{"compound": "single Pd adatom at a square-microfacet (A-type) step on the Ti(0001) surface", "method": "transition-state theory on RPBE with PBEsol's prefactor", "remark": "the same calculation in r2SCAN+rVV10 missed its lab check on barriers", "step-down hop rate per path at 25 °C [s⁻¹]": 1.1e-05, "step-down hop rate per path at 100 °C [s⁻¹]": 0.032, "step-down hop rate per path at 250 °C [s⁻¹]": 290, "step-down hop rate per path at 400 °C [s⁻¹]": 45000}
{"compound": "a single Rh adatom at an A step (with a square microfacet) of Pt(111)", "method": "transition-state theory on PBEsol", "remark": "the same calculation in r2SCAN+rVV10 missed its lab check on barriers; functionals disagree on its spin", "step-down hop rate per path at 25 °C [s⁻¹]": 150, "step-down hop rate per path at 100 °C [s⁻¹]": 17000, "step-down hop rate per path at 250 °C [s⁻¹]": 3.7e+06, "step-down hop rate per path at 400 °C [s⁻¹]": 7.2e+07}
{"compound": "a single Mn adatom at a close-packed step of Rh(100)", "method": "transition-state theory on RPBE with PBEsol's prefactor", "remark": "the same calculation in r2SCAN+rVV10 missed its lab check on barriers", "step-down hop rate per path at 25 °C [s⁻¹]": 0.00097, "step-down hop rate per path at 100 °C [s⁻¹]": 1.3, "step-down hop rate per path at 250 °C [s⁻¹]": 5000, "step-down hop rate per path at 400 °C [s⁻¹]": 480000}
{"compound": "a single Pd adatom at a B step (with a triangular microfacet) of Al(111)", "method": "transition-state theory on PBEsol with r²SCAN+rVV10's prefactor", "remark": "the same calculation in r2SCAN+rVV10 missed its lab check on barriers; the adatom is metastable, as it's lower once it enters or rearranges the surface", "step-down hop rate per path at 25 °C [s⁻¹]": 310, "step-down hop rate per path at 100 °C [s⁻¹]": 30000, "step-down hop rate per path at 250 °C [s⁻¹]": 5.7e+06, "step-down hop rate per path at 400 °C [s⁻¹]": 1e+08}